{"formula": "MoZr₂Te₆", "sg": "C2/m", "xc": "rev-vdW-DF2", "E_f [eV atom⁻¹]": -0.58}
{"formula": "LaCo2Zn2", "sg": "I4/mmm", "case": "on the lattice of LaPt2Zn2", "xc": "DFT-HSE06", "bulk modulus B [GPa]": 53}
{"formula": "NbTa₂SbO₁₀", "sg": "Cm", "xc": "DFT-PBEsol", "atomic volume [A^3/atom]": 13.8}
{"formula": "AgCu₂", "sg": "I4/mmm", "xc": "EAM (force field)", "remark": "doubtful: it relaxed to a cell whose proportions differ from the given one's by over 8%", "ΔE relative to P63/mmc [meV per atom]": -184.4}
{"formula": "PdTeBr", "sg": "C2/m", "xc": "vdW-DF-cx", "remark": "doubtful: the gap is so narrow that the bands may be inverted", "conduction-band effective mass [m0]": 0.28}
{"formula": "CsCl-type FeCo", "case": "+0.8% uniaxial deformation along [001]", "xc": "DFT-HSE06", "N(E) within ~0.2 eV of EF [states/eV per atom]": 0.160, "spin polarization P close to the Fermi level [%]": 46.34, "maximum local spin moment [μB]": 3.290, "lab value": "unstrained FeCo (Pm-3m): ordered moment 2.9 μB (for Fe)"}
{"formula": "InAgRuMg", "sg": "P4̄2m", "xc": "vdW-DF-cx", "N(E) within ~0.4 eV of EF [states/eV per atom]": 0.441}
{"formula": "SeO₂ (selenium(IV) oxide)", "sg": "P4₂/mnm", "xc": "optB88-vdW", "bulk modulus B [GPa]": 140}
{"formula": "CsYbSe2", "sg": "P63/mmc", "xc": "HSE06+BSE", "refractive index at 589 nm including excitonic effects": 2.609}
{"formula": "SO₂ (sulphur dioxide)", "sg": "P2₁", "case": "under 1.5 GPa", "xc": "DFT (LDA)", "calculated smallest direct gap [eV]": 2.988}
{"formula": "MnLaSbO₆", "sg": "P312", "xc": "AM05", "maximum local spin moment [μB]": 2.574}
{"formula": "PtNbS₃Se", "sg": "P3m1", "xc": "PBEsol+DMFT", "largest long-lived d-shell local moment in the paramagnetic state [μB]": 0.212, "highest instantaneous on-site magnetic moment of the d electrons [μB]": 1.696, "mass enhancement factor": 1.143}